Calculated properties

Formula	Space group	System	Theory	Remark	Nearest-neighbour Cu–Se distance, charge state +2 [angstrom]	Nearest-neighbour Cu–Se distance, charge state +1 [angstrom]	Nearest-neighbour Cu–Se distance, charge state -1 [angstrom]
cristobalite-like germanium diselenide	I$\bar{4}$2d	Cu interstitial (Cu$_{i}$)	DD-RSH-CAM	this charge state isn't settled	2.50	2.50	2.39